Computed values

According to HSE06, interstitial Hf in diamond cubic Si (Fd-3m) (charge +1, spin 3/2, about Td symmetry, nucleus: Si with 4 Si at 2.35 to 2.36 Å, 6.1 Å from the atom with the most spin, mean of 24 alike) (remark: the isotropic part lacks core polarization) has a Fermi-contact hyperfine coupling a for silicon-29 of -2.61 MHz and a b(²⁹Si) (A∥ = a + 2b) of -0.28 MHz.
At the PBEsol on HSE06 geometries level, an O interstitial adjacent to a Si monovacancy (O_i–V_Si) in 4H-SiC (4H polytype, charge +1, spin 1/2, on the hexagonal site of Si, about Cs symmetry, nucleus: Si with 4 C at 1.84 to 1.89 Å, 1.84 Å from the atom with the most spin, mean of 3 alike) (remark: a lower, rearranged state exists; the isotropic part lacks core polarization) shows a Fermi-contact hyperfine coupling a for silicon-29 of 22.8 MHz and a b(²⁹Si) (A∥ = a + 2b) of 0.23 MHz.
At the HSE06 level, an Au interstitial (Au_i) in beta-Si3N4 (charge 0, spin 1/2, about C3h symmetry, nucleus: Si with 4 N at 1.72 to 1.75 Å, 3.09 Å from the atom with the most spin, mean of 6 alike) (remark: the isotropic part lacks core polarization) shows a Fermi-contact hyperfine coupling a for silicon-29 of -0.82 MHz and a b(²⁹Si) (A∥ = a + 2b) of -0.55 MHz.
According to HSE06, a native O interstitial adjacent to a H interstitial (O_i–H_i) in alpha-quartz SiO2 (charge 0, spin 1/2, about C1 symmetry, nucleus: Si with 4 O at 1.60 to 1.64 Å, 2.68 Å from the atom with the most spin) (remark: the isotropic part lacks core polarization) has a Fermi-contact hyperfine coupling a for silicon-29 of 5.93 MHz and a b(²⁹Si) (A∥ = a + 2b) of -0.77 MHz.